First-principles data

formula & system & functional & remark & log10 A (s⁻¹), reaction from the adsorbed state, 250 °C & log10 of the forward rate constant from the adsorbed state (s⁻¹) at 250 °C \\
\hline
a-Si$_3$N$_4$ surface bearing 4.3 NH$_2$ groups and 4.3 NH groups per nm² & reaction [C4H10N]H* + Ru(EtCp)2 → [C4H10N]Ru(EtCp)* + EtCpH (Ru(EtCp)2 = bis(ethylcyclopentadienyl)ruthenium) at a full inhibitor layer of butylamine (bound by BuNH2 → C4H11N*; 1.7 per nm²), cell footprint 1.16 nm², gas pressure set to 10 Pa & transition-state theory on r2SCAN+rVV10 & not checked against measurements; a spectator ligand has slipped on or left its metal; an unconfirmed saddle; its edge-sharing tetrahedra may be unusually reactive; one patch of a glass that a learned potential made; other bonds change too; the slab has a lower form; with estimated vibrations & 12.9 & -19.6 \\
amorphous SiO$_2$ film surface with an areal OH density of 4.1/nm² & reaction O-[C3H9Si]* + Mo(NMe2)4 → O-Mo(NMe2)3* + [C3H9Si]NMe2 (Mo(NMe2)4 = tetrakis(dimethylamido)molybdenum) at a full inhibitor layer of (dimethylamino)trimethylsilane (bound by SiMe3(NMe2) + H* → SiC3H9* + C2H7N; 2.8 per nm²), less one molecule per cell,, cell footprint 1.45 nm², gas pressure set to 10 Pa & transition-state theory on r2SCAN+rVV10 & not checked against measurements; from a constrained structure, not a true saddle; one patch of a glass that a learned potential made; the slab has a lower form; with estimated vibrations & 9.9 & -11.5 \\
bare Ru(0001) & reaction [C7H5O]* + Hf(NMe2)4 → NMe2* + [C7H5O]Hf(NMe2)3* (Hf(NMe2)4 = tetrakis(dimethylamido)hafnium) at a full inhibitor layer of benzaldehyde (bound by benzaldehyde → C7H5O* + ½ H2; 2.5 per nm²), 1.57 nm² cell, gas at 10 Pa & transition-state theory on r2SCAN+rVV10 & not checked against measurements; from a constrained structure, not a true saddle; with estimated vibrations & 8.6 & -11.9 \\
bare Mo(110) & reaction [C4H9S]* + Hf(NMe2)4 → NMe2* + [C4H9S]Hf(NMe2)3 (Hf(NMe2)4 = tetrakis(dimethylamido)hafnium) at a full inhibitor layer of butanethiol (bound by BuSH → C4H9S* + ½ H2; 5.9 per nm²), 1.54 nm² cell, gas at 10 Pa & transition-state theory on r2SCAN+rVV10 & not checked against measurements; an inhibitor lifts off the surface, over an unknown barrier; from a constrained structure, not a true saddle; with estimated vibrations & 9.1 & -54.2 \\
clean (111) surface of copper & reaction [C5H7O2]* + HfCp(NMe2)3 → NMe2* + [C5H7O2]Hf(C5H5)(NMe2)2* (HfCp(NMe2)3 = (cyclopentadienyl)tris(dimethylamido)hafnium) at a full inhibitor layer of acetylacetone (enol) (bound by Hacac → C5H7O2* + ½ H2; 2.7 per nm²), cell footprint 1.48 nm², gas pressure set to 10 Pa & transition-state theory on r2SCAN+rVV10 & not checked against measurements; an unconfirmed saddle; with estimated vibrations & 12.7 & 0.1 \\
amorphous Al$_2$O$_3$ film surface with an areal OH density of 7.2/nm² & reaction O-H* + Mo(NtBu)2(NMe2)2 → O-Mo(NtBu)2(NMe2)* + HNMe2 (Mo(NtBu)2(NMe2)2 = bis(tert-butylimido)bis(dimethylamido)molybdenum) at a full inhibitor layer of ethanol (bound by EtOH + OH* → C2H5O* + H2O; 5.4 per nm²), less one molecule per cell,, cell footprint 1.11 nm², gas pressure set to 10 Pa & transition-state theory on r2SCAN+rVV10 & not checked against measurements; crowded by its periodic images; from a constrained structure, not a true saddle; one patch of a glass that a learned potential made; the slab has a lower form; the top may be a constrained point on the way into the layer; with estimated vibrations & 8.1 & -13.8 \\
amorphous HfO$_2$ film surface with an areal OH density of 6.7/nm² & reaction [C5H7O2]* + Ru(EtCp)2 → EtCp* + [C5H7O2]Ru(EtCp)* (Ru(EtCp)2 = bis(ethylcyclopentadienyl)ruthenium) at a full inhibitor layer of acetylacetone (enol) (bound by Hacac + OH* → C5H7O2* + H2O; 3.3 per nm²), less one molecule per cell,, cell footprint 1.19 nm², gas pressure set to 10 Pa & transition-state theory on r2SCAN+rVV10 & not checked against measurements; crowded by its periodic images; from a constrained structure, not a true saddle; one patch of a glass that a learned potential made; with estimated vibrations & 12.5 & -35.4 \\
clean (110) surface of tungsten & reaction CoCp(CO)2 → C7H4CoO2* + H* (by C-H scission; CoCp(CO)2 = dicarbonyl(cyclopentadienyl)cobalt), cell footprint 1.13 nm², gas pressure set to 10 Pa & transition-state theory on r2SCAN+rVV10 & this method missed its lab check on sticking probabilities; the adsorbed molecule has a nearly broken bond; with estimated vibrations & 13.6 & 3.6 \\